Simulation summary

NiPtHf2Si2 (space group R3m), (11-20)-oriented surface, t_film = 10.4 Å
functional: r²SCAN
mean distance to the nearest neighbour: 2.453 Å
distance between the film's outermost nuclei: 8.558 Å
shortest distance between two atoms: 2.325 Å

BaPd2Ga (space group R-3m), (11-20) surface, 4.4 Å film
functional: r²SCAN
mean distance to the nearest neighbour: 2.676 Å
distance between the film's outermost nuclei: 2.462 Å
shortest distance between two atoms: 2.478 Å

Ni3W (space group P63/mmc), (10-10)-oriented surface, t_film = 8.7 Å
functional: r²SCAN
mean distance to the nearest neighbour: 2.442 Å
distance between the film's outermost nuclei: 7.206 Å
shortest distance between two atoms: 2.397 Å

TlInTiF6 (space group Cm), (010) surface, 12.1 Å film
functional: r²SCAN
mean distance to the nearest neighbour: 2.028 Å
distance between the film's outermost nuclei: 11.69 Å
shortest distance between two atoms: 1.808 Å

strontium orthogermanate (space group Fddd), (010)-oriented surface, t_film = 5.2 Å
functional: HSE
mean distance to the nearest neighbour: 1.971 Å
distance between the film's outermost nuclei: 4.387 Å
shortest distance between two atoms: 1.744 Å

VTiGe (space group Pnma), (001)-oriented surface, t_film = 4.0 Å
functional: r²SCAN
mean distance to the nearest neighbour: 2.534 Å
distance between the film's outermost nuclei: 2.662 Å
shortest distance between two atoms: 2.451 Å

Hf4RuZn3 (space group P4/mmm), (110) surface, 9.2 Å film
functional: r²SCAN
mean distance to the nearest neighbour: 2.773 Å
distance between the film's outermost nuclei: 7.177 Å
shortest distance between two atoms: 2.630 Å

MgCaS2 (space group Cmcm), (001)-oriented surface, t_film = 10.9 Å
functional: HSE
mean distance to the nearest neighbour: 2.543 Å
distance between the film's outermost nuclei: 8.420 Å
shortest distance between two atoms: 2.430 Å

Nb2YO6 (space group C2/m), (010)-oriented surface, t_film = 3.8 Å
functional: r²SCAN
mean distance to the nearest neighbour: 1.904 Å
distance between the film's outermost nuclei: 2.672 Å
shortest distance between two atoms: 1.836 Å

NiCu, (001) film, about 12 Å thick, with Ag for the outermost Cu
functional: GGA-PBEsol
mean distance to the nearest neighbour: 2.446 Å
height between the outermost atoms: 11.15 Å
distance from a replaced site to the nearest atom of the rest of the film: 2.534 Å

LuTlPo2 (space group R-3m), (11-20) surface, 4.4 Å film
functional: HSE
mean distance to the nearest neighbour: 3.102 Å
distance between the film's outermost nuclei: 2.759 Å
shortest distance between two atoms: 3.000 Å

Zn4Ag2Ba3 (space group C2/m), (001)-oriented surface, t_film = 8.9 Å
functional: r²SCAN
mean distance to the nearest neighbour: 2.906 Å
distance between the film's outermost nuclei: 6.657 Å
shortest distance between two atoms: 2.638 Å

Ti2N2S (space group Cmc21), (010)-oriented surface, t_film = 11.8 Å
functional: HSE
mean distance to the nearest neighbour: 1.929 Å
distance between the film's outermost nuclei: 11.37 Å
shortest distance between two atoms: 1.719 Å

ZnAg2Sc (space group Cmcm), (010)-oriented surface, t_film = 10.2 Å
functional: r²SCAN
mean distance to the nearest neighbour: 2.748 Å
distance between the film's outermost nuclei: 8.081 Å
shortest distance between two atoms: 2.693 Å

InAg2Mg (space group Fm-3m), (110)-oriented surface, t_film = 9.4 Å
functional: r²SCAN
mean distance to the nearest neighbour: 2.854 Å
distance between the film's outermost nuclei: 7.849 Å
shortest distance between two atoms: 2.840 Å

Sn5S6Se4 (space group C2/m), two-dimensional crystal, 2-layer
functional: HSE06+D3
mean distance to the nearest neighbour: 2.591 Å
height between the outermost atoms: 9.434 Å
mean spacing of the layers: 6.240 Å